First-principles data

Task: estimate the PBE0-D3(BJ) result for gaseous [Al(SH)3]2.
Answer: electric dipole moment 2.06 D, highest occupied molecular orbital eigenvalue, ε_HOMO -7.50 eV, calculated HOMO-LUMO energy gap 6.44 eV, zero-point vibrational energy 156.8 kJ mol⁻¹, S° at T = 298 K 532 J/(mol K) and harmonic wavenumber of the strongest infrared band 432 cm^-1

Task: estimate the ωB97M-V without VV10//ωB97X-D3(BJ) result for gaseous SeH(NH2) (name: amidohydridoselenium).
Answer: electric dipole moment 1.74 D